First-principles data

At the r2SCAN level, interstitial O complexed with Ge at the Zr position (Oᵢ–Ge_Zr) in monoclinic zirconia [P2₁/c, no. 14] (net charge -2, at the O lattice position having 3 Zr atoms 2.05 to 2.16 Å away) (remark: such values missed their lab check, which had only other elements) shows an initial-state shift in Zr 3d core-electron binding energy (ΔCEBE) from its perfect-crystal value, for a single atom 1.9 Å from the defect center of -0.32 eV, an initial-state shift in Zr 3d core-electron binding energy (ΔCEBE) from its perfect-crystal value, for a single atom 2.0 Å from the defect center of -0.58 eV, an initial-state shift in Zr 3d core-electron binding energy (ΔCEBE) from its perfect-crystal value, for a single atom 3.3 Å from the defect center of 0.02 eV and an initial-state shift in Zr 3d core-electron binding energy (ΔCEBE) from its perfect-crystal value, for a single atom 3.8 Å from the defect center of -0.33 eV.
According to r2SCAN, an oxygen divacancy (V_O–V_O) in monoclinic ordered Hf₀.₅Zr₀.₅O₂ [Pc, no. 7] (polar orthorhombic polymorph, Hf/Zr ordered on alternate (001) planes, net charge +2, on O sites with coordination shells [2 Hf at 2.04–2.13 Å + 1 Zr at 2.17 Å] and [2 Hf at 2.12–2.24 Å + 2 Zr at 2.15–2.26 Å]) (remark: such values missed their lab check, which had only other elements) has an initial-state shift in Zr 3d core-electron binding energy (ΔCEBE) from its perfect-crystal value, for a single atom 2.9 Å from the defect center of 0.21 eV, an initial-state shift in Zr 3d core-electron binding energy (ΔCEBE) from its perfect-crystal value, for a single atom 3.7 Å from the defect center of -0.39 eV, an initial-state shift in Zr 3d core-electron binding energy (ΔCEBE) from its perfect-crystal value, for a single atom 3.9 Å from the defect center of 0.27 eV and an initial-state shift in Zr 3d core-electron binding energy (ΔCEBE) from its perfect-crystal value, for a single atom 5.8 Å from the defect center of 0.48 eV.
According to r2SCAN, N at the O position (N_O) in zircon-type ZrSiO₄ (net charge -1 e) (remark: such values missed their lab check, which had only other elements) has an initial-state shift in Zr 3d core-electron binding energy (ΔCEBE) from its perfect-crystal value, for a single atom 2.0 Å from the defect center of -1.00 eV and an initial-state shift in Zr 3d core-electron binding energy (ΔCEBE) from its perfect-crystal value, for a single atom 2.2 Å from the defect center of -0.79 eV.